Simulation summary

According to HSE06, Al4CaLa (F-43m, #216) has a N(E) within ~0.2 eV of E_F of 0.603 states/eV per atom. At the HSE06 level, BLaPd3 (Pm-3m, #221) shows a N(E) within ~0.2 eV of E_F of 0.650 states/eV per atom.